Calculated properties

r2SCAN+rVV10 run on initially bare Si0.5Ge0.5(100), with buckled dimers (p(2×2)), after adsorbing 8.2 Br per nm², 1.23 nm² cell (remark: a rebuilt layer, which a real surface needn't reach; from a provisional projection; one random arrangement of the alloy) finished: mean ICOHP of the intact back bonds to Ge, Si before the modification (surface Ge bonded to 1 Br of the added atoms) = -4.66 eV, mean ICOHP of the intact back bonds to Ge, Si after the modification (surface Ge bonded to 1 Br of the added atoms) = -5.14 eV